Calculated properties

We ran RPBE//rev-vdW-DF2 on the CHCCHCCCHCHO + O → CHCCHCCCHCO + OH reaction with all species adsorbed on Ru(10-11) (remark: a lower path, on which other bonds change too, may exist; the barrier may be far too high, as the path may not begin at the reactant's lowest pose) and found that its activation energy relative to the separately adsorbed reactants is 2.04 eV.

When the reaction MoCp2Cl2* + B* → MoCp2Cl* + BCl* on Mo(110) is calculated with RPBE//rev-vdW-DF2 (remark: the barrier may be far too high, as the path may not begin at the reactant's lowest pose), the activation energy relative to the separately adsorbed reactants is 1.25 eV.